Computed values

Q: What does r²SCAN give for Na3Pa2NpN6 (sodium protactinium neptunium nitride) in C2/m?
A: The maximum spin moment within an atomic sphere is 1.91 μB.

Task: estimate the r²SCAN result for Nb2Mn3Ru in C2.
Answer: maximum spin moment within an atomic sphere 3.02 μB

Q: What does r2SCAN+rVV10 give for C14H16CoO9 in P-1?
A: The maximum spin moment within an atomic sphere is 2.59 μB.

Q: What does r2SCAN+U give for alpha-TiO?
A: The maximum spin moment within an atomic sphere is 0.74 μB.

Task: estimate the r2SCAN+U+rVV10 result for ZnMn3O10 in P-1.
Answer: maximum spin moment within an atomic sphere 2.65 μB

Q: What does r2SCAN+rVV10 give for CrAsF in C2/m?
A: The maximum spin moment within an atomic sphere is 2.91 μB and the energy change from the most favourable altermagnetic order to the most favourable competing order is -72 meV per magnetic atom.

Q: What does r2SCAN+U give for Ca2CoRuO6 in P-1?
A: The maximum spin moment within an atomic sphere is 2.93 μB.

Q: What does r2SCAN+rVV10 give for Cr(O2)F2 in C2/m?
A: The maximum spin moment within an atomic sphere is 2.31 μB.